Computed values

compound	symmetry	functional	result
PdSnTe	Pca21	r2SCAN	electrons per atom (filled shells, Te 5s) 1.8; band centre from the Fermi level (filled shells, Te 5s) -11.38 eV; electrons per atom (filled shells, Te 5p) 4.2; band centre from the Fermi level (filled shells, Te 5p) -2.98 eV
Ti2Nb2Mo3	C2/m	r2SCAN	nearest neighbours (Nb–Mo) 2.69 Å; nearest neighbours (Ti–Mo) 2.72 Å
La2Ni2In	P4/mbm	r2SCAN	electrons per atom (filled shells, In 5s) 1.2; band centre from the Fermi level (filled shells, In 5s) -5.58 eV; electrons per atom (filled shells, In 5p) 2.1; band centre from the Fermi level (filled shells, In 5p) -1.89 eV
CsCdInI4	P21/m	r2SCAN+rVV10	field gradient Vzz (Cs) -2.10 ×10²¹ V/m²; field gradient's asymmetry (Cs) 0.76; quadrupole coupling size (Cs) 0.174 MHz; highest NQR line (Cs) 0.035 MHz; field gradient Vzz (Cd) -3.01 ×10²¹ V/m²; field gradient's asymmetry (Cd) 0.25